Computed values

crystal & symmetry & system & theory & remark & result \\
\hline
RuIr2Si6 (ruthenium iridium silicide) & I4/mmm, tetragonal & - & PBEsol & - & cell length a 3.952 angstrom; c 17.48 angstrom; crystallographic density Dx 7.957 g/cc; average distance from each atom to its closest neighbor 2.449 angstrom; shortest interatomic distance 2.445 angstrom \\
AlGa5Se3S3 & - & sheet & r2SCAN & doubtful: the cell and its end members may not have kept one structure & mixing energy relative to isostructural Al2SeS and Ga2SeS sheets 2.893 meV atom⁻¹ \\
CaLi2 intermetallic & I4/mmm, tetragonal & (100)-oriented surface, 5.7 Å thick & PBEsol & - & WF 2.94 eV \\
Fe2CoNi intermetallic & P4/mmm, tetragonal & (110)-oriented surface, 8.1 Å thick & PBE & - & electronic density of states near the Fermi level (within about 0.2 eV) 0.738 states/eV per atom; DOS spin polarization near EF -66.92 %; largest local spin magnetic moment μ_spin 2.974 μB \\